According to DFT-r2SCAN, ZnLaSbO [P4/nmm] has an atomic volume of 21.5 Å3/atom.